Calculated properties

crystal  space group  case  theory  remark  result
In2STe2  Imm2  -  HSE06 hybrid DFT  -  theoretical smallest direct gap 1.907 eV
Bi3Se4  R-3m  S substituting for Se (6-fold site), 1 in 16  PBEsol+D3(BJ)  doubtful: it includes the strain energy of another functional's geometry  substitutional energy -0.21 eV
LaYCu₂Si₂  -  (112̄0)-cut slab, about 8 Å thick (on the ordered crystal's own axes), with Au for the outermost Cu  DFT (PBEsol)  -  mean distance to the closest neighbouring atom 2.575 Å; height difference Δz between the highest and lowest atoms 6.326 Å; d_NN between a substituted site and the rest of the film 2.435 Å
Ba₂Au₃  #63  -  DFT (PBEsol)  -  formation energy per atom -0.68 eV atom⁻¹